DFT results

| compound | symmetry | case | method | work function [eV] |
|---|---|---|---|---|
| Hf4BN2 | Cmcm | (023) surface | PBEsol | 3.8 |
| Mg2PdCd2 | I4/mmm | (107) surface | r2SCAN | 4.0 |